Computed values

Calculations on Mo3O8W (space group Pmm2) with DFT (PBEsol) yield a hole effective mass mh* harmonically averaged over directions of 0.471 mₑ.